cubic ordered Na1.5Li0.5O in Pn-3m, no. 224 was studied in PBEsol (remark: doubtful: the cell and its end members may not have kept one structure), where its enthalpy of mixing ΔH_mix from the Fm-3m end members Li2O and Na2O equals 91.40 meV/atom.
Within PET-OMAD-S (machine-learned potential), Na7LiO4 in P-43m (remark: doubtful: the cell and its end members may not have kept one structure) is found to have an enthalpy of mixing ΔH_mix from the Fm-3m end members Li2O and Na2O of 45.15 meV/atom.